Task: estimate the PBEsol result for Co4Pt5Cu (P4/mmm) (+1% biaxial strain in the (001) plane).
Answer: lattice parameter a 2.700 Å, unit-cell edge length c 17.97 Å, ρ 16.16 g/cm^3, mean NN distance 2.609 Å, shortest center-to-vertex distance in the Pt coordination polyhedron 2.586 Å and maximum distance from Pt to its first-shell neighbors 2.700 Å

Q: What does r2SCAN+rVV10 give for monoclinic C5FeSe5 (C2/c, monoclinic) (-1% biaxial strain in the (100) plane)?
A: The lattice parameter a is 13.65 Å, the b-axis lattice constant is 7.605 Å, the unit-cell edge length c is 11.24 Å, the ρ is 3.161 g/cm^3, the mean NN distance is 1.692 Å and the shortest center-to-vertex distance in the C coordination polyhedron is 1.681 Å.

Q: What does r2SCAN give for monoclinic Ni3PdTi2HfAs4 (Pm, monoclinic)?
A: The lattice parameter a is 6.317 Å, the b-axis lattice constant is 3.748 Å, the unit-cell edge length c is 7.220 Å, the ρ is 8.318 g/cm^3, the mean NN distance is 2.433 Å and the conventional-cell β is 90.35 deg.

Task: estimate the r2SCAN result for La2Pt4InSi3 (P-4m2) (+2% biaxial strain in the (001) plane).
Answer: lattice parameter a 4.422 Å, unit-cell edge length c 10.03 Å, ρ 10.65 g/cm^3, mean NN distance 2.645 Å, shortest center-to-vertex distance in the In coordination polyhedron 2.638 Å and maximum distance from In to its first-shell neighbors 2.638 Å